{"compound": "ordered In0.75Ga0.25Sb", "space_group": "I-42m, #121", "method": "r2SCAN+rVV10", "formation energy [eV atom⁻¹]": -0.2}
{"compound": "V3CrRu6Zn2", "space_group": "P-3m1, #164", "method": "r2SCAN", "formation energy [eV atom⁻¹]": -0.3}
{"compound": "Ga2WN4", "space_group": "Pmn2_1, #31", "method": "r2SCAN", "formation energy [eV atom⁻¹]": -0.3}
{"compound": "CoSc2VN4", "space_group": "P-1, #2", "method": "r2SCAN", "formation energy [eV atom⁻¹]": -1.4}
{"compound": "ZnFeAuSe3", "space_group": "Pmn2_1, #31", "method": "r2SCAN+rVV10", "formation energy [eV atom⁻¹]": -0.4}
{"compound": "VMo2Cr", "space_group": "P4/nmm", "method": "r2SCAN", "formation energy [eV atom⁻¹]": -0.1}
{"compound": "Na2FeN2", "space_group": "Ibam", "method": "PBEsol", "formation energy [eV atom⁻¹]": -0.1}
{"compound": "Li4Pb3Ni3Nb2O16", "space_group": "Cm, #8", "method": "r2SCAN+U", "formation energy [eV atom⁻¹]": -1.8}